Computed values

the reaction 3 Rh(C2H4)2Cp(g) + 8 SiH2I2(g) → Rh3Si4(s) + 3 CpH(g) + 4 SiI4(g) + 6 C2H4(g) + 13/2 H2(g) was studied in optB88-vdW//rev-vdW-DF2 (remark: this method missed its lab check, putting depositions too far uphill), where its electronic reaction energy equals -4.31 eV, its reaction free energy with each gas at 1 bar (200 °C) equals -9.38 eV, its reaction free energy with each gas at 1 bar (300 °C) equals -10.37 eV and its reaction free energy with each gas at 1 bar (400 °C) equals -11.35 eV.
Within rev-vdW-DF2, the reaction cyclo[C(C(C)(CH3))CHCHC(CH3)CHCH]* → cyclo[C(C(C)(CH3))CHCHC(CH2)CHCH]* + H* on Ru(0001) (remark: not checked against measurements) is found to have a reaction energy (each species adsorbed separately) of -0.31 eV.
Within PBEsol, polar orthorhombic (Pca21) ZrO2 with La on 6.25% of the cation sites, Y on 6.25% of the cation sites and compensating vacancies on 3.12% of the O sites (stress-free, one quasi-random Zr28La2Y2O62 cell) (remark: the polar phase is strongly distorted; linear only in small fields) is found to have a mean static permittivity (at fixed strain) of 33.0, a static permittivity along the long axis a (at fixed strain) of 23.9, a static permittivity along b (at fixed strain) of 29.9 and a static permittivity along the polar axis c (at fixed strain) of 45.2.
Within B2GP-PLYP-D3(BJ)//ωB97X-D3(BJ), the gas-phase ion-pair formation e⁻ + InCl3(OH2) → InCl2(OH2)⁺ + Cl⁻ + e⁻ (remark: not checked against measurements) is found to have a thermochemical threshold energy at 0 K of 7.55 eV.
Rh(111) with adsorbed CH3CH2CH3 was studied in optB88-vdW//rev-vdW-DF2 (remark: the same calculation in rev-vdW-DF2 missed its lab check), where its adsorption energy (negative if bound) equals -0.50 eV and its formation energy (against CH4(g) and H2(g)) equals 0.83 eV.
Within transition-state theory on rev-vdW-DF2//r2SCAN+rVV10 (no better than guessing on published processes), the initial uptake of (1,3-cyclohexadiene)(p-cymene)ruthenium with no inhibitor on clean Ru(0001) vs. amorphous TiO2 with 4.1 OH/nm² (precursor at 10 Pa) (remark: this method missed its lab check on sticking probabilities; first steps on ideal surfaces, not a film's selectivity; one patch of a glass that a learned potential made; the limits are for a further step that takes 1 s or no time; this approach missed its lab check on selectivity; uptake on Ru(0001) may be too high; uptake on TiO2 may be too low) is found to have a lower limit of log10 of the uptake rate on Ru(0001) over that on TiO2 (150 °C) of 0.0, a lower limit of log10 of the uptake rate on Ru(0001) over that on TiO2 (250 °C) of 0.6, a lower limit of log10 of the uptake rate on Ru(0001) over that on TiO2 (350 °C) of 1.5, a upper limit of log10 of the uptake rate on Ru(0001) over that on TiO2 (150 °C) of 3.5, a upper limit of log10 of the uptake rate on Ru(0001) over that on TiO2 (250 °C) of 6.7 and a upper limit of log10 of the uptake rate on Ru(0001) over that on TiO2 (350 °C) of 8.9.
Within HSE06 ΔSCF, an O atom (bonded to 2 Al at 1.75 to 2.05 Å and 1 Zr at 2.00 Å; 2.5 Å from the defect's centre; 0.5 Å into the amorphous Al2O3 from the interface) at an O vacancy (charge 0; 0.6 Å into the amorphous ZrO2 from the interface) in a stack of amorphous ZrO2 on amorphous Al2O3 (remark: atoms' shifts narrowly missed their lab check; one small model of the interface) is found to have a core-level O 1s binding-energy shift (relative to the same atom without the defect) of -0.03 eV.
the gas-phase oxidative addition IrCl3 + SiH4 → IrH(SiH3)Cl3 was studied in r2SCAN-D4//ωB97X-D3(BJ) (remark: the same calculation in ωB97M-V missed its lab check on transition metals' reaction enthalpies; a ground state's spin is unsure; a species has a lower, rearranged form; strong spin-orbit coupling is left out), where its reaction enthalpy at 298 K equals -100.8 kJ/mol.
Within HSE06 + Boltzmann transport with a constant mean free path, monoclinic Hf2NiP [P21/m] (r2SCAN structure, axes b < a < c) (remark: not checked against measurements) is found to have a transverse orbital magnetoresistance Δρ/ρ (averaged over three axes, with field times mean free path at 100 T nm) of 2.0 %, a transverse orbital magnetoresistance Δρ/ρ (averaged over three axes, with field times mean free path at 1000 T nm) of 48 %, a longitudinal orbital magnetoresistance Δρ/ρ (averaged over three axes, with field times mean free path at 100 T nm) of 0.93 % and a longitudinal orbital magnetoresistance Δρ/ρ (averaged over three axes, with field times mean free path at 1000 T nm) of 24 %.
Within HSE06+D3(BJ), a near-interface nitrogen vacancy in the hBN/monolayer MoS2 heterostructure (5.1 Å into the h-BN from interface 2, at a site bonded to 3 B) (remark: one site in one model) is found to have a net spin moment (charge state +1) of 0.00 μB and a shortest distance across the vacancy, B-B (charge state +1) of 2.47 Å.
a 4-atom Ir cluster on TiN(111), with a full layer of O in the places of the next N, and H on one O in three (lowest form found, unreacted with the surface) was studied in RPBE (remark: the same calculation in r2SCAN+rVV10 missed its lab check; a larger cell may hold a lower, longer shape; rests on an intact structure that is metastable against reacting with the surface; an idealized termination), where its binding energy per atom against isolated adatoms (positive if bound) equals 2.86 eV, its energy to detach one atom as an isolated adatom equals 4.31 eV, its energy per atom relative to the bulk metal equals 2.92 eV and its binding energy per atom against free atoms (positive if bound) equals 3.61 eV.
the gas-phase dissociative electron attachment e⁻ + V(OiPr)3 → V(OiPr)2 + OiPr⁻ was studied in r2SCAN-D4//ωB97X-D3(BJ) (remark: not checked against measurements), where its thermochemical threshold energy at 0 K equals 1.89 eV.
Within scalar-relativistic ωB97M-V, the hydrogen–aluminum neutral-atom pair in isolation (lowest electronic state found, relative to the separate atoms) (remark: not checked against measurements) is found to have an interaction energy (0.05 Å apart) of 2741.2 eV, an interaction energy (0.07 Å apart) of 1769.1 eV, an interaction energy (0.1 Å apart) of 1072.7 eV, an interaction energy (0.125 Å apart) of 762.3 eV, an interaction energy (0.15 Å apart) of 564.2 eV and an interaction energy (0.2 Å apart) of 335.5 eV.
A Si atom (bonded to N and 3 C) of intact adsorbed SiMe3(NMe2) on Ir(111)-(2×2)-O (θ = 1/4, fcc sites) (coverage 0.98 per nm²) was studied in r2SCAN ΔSCF on r2SCAN+rVV10 geometries (remark: not checked against measurements; at best metastable, as a reacted form is lower), where its initial-state part of the Si 2p3/2 shift (relative to Si bonded to N and 3 C in gaseous SiMe3(NMe2), after adding the adsorbate-free surface's work function) equals 1.78 eV.
An O atom (bonded to 3 In and 1 Zn; 3.48 Å from the defect) at interstitial H (charge +1; as a hydroxyl; nearest metals In at 2.6 Å, Zn at 2.7 Å, In at 2.7 Å, In at 2.7 Å and In at 2.8 Å) in amorphous indium gallium zinc oxide with an atomic ratio of In:Ga:Zn = 2:1:2 was studied in HSE06 on r2SCAN geometries (remark: such values missed their lab check; a learned potential made the glass), where its quadrupole coupling C_Q of ¹⁷O equals -2.72 MHz.
Within HSE06, the (Au_Si–F_i) defect complex in Si (charge 0, spin 1, about Cs symmetry, nucleus: Si with 3 Si at 2.33 to 2.34 Å and 1 Au at 2.43 Å, with the most spin, mean of 3 alike) (remark: the ground state is unsure; the isotropic part lacks core polarization) is found to have a principal ²⁹Si hyperfine value (smallest in size) of -31.2 MHz, a principal ²⁹Si hyperfine value (middle in size) of -31.4 MHz and a principal ²⁹Si hyperfine value (largest in size) of -84.4 MHz.